First-principles data

HSE06 on r²SCAN geometries run on amorphous InGaZnO4 of low density (5.24 g/cm³), O atom (bonded to 1 In, 1 Ga and 1 Zn; 3.84 Å from the defect) at interstitial H (charge -1; as H on metal; nearest metals In at 1.8 Å, Zn at 2.0 Å, Zn at 2.4 Å, Zn at 2.5 Å and In at 3.2 Å) (remark: such values missed their lab check; a learned potential made the glass; usually not the lowest form at this charge) finished: ¹⁷O quadrupole coupling constant (C_Q) = 4.97 MHz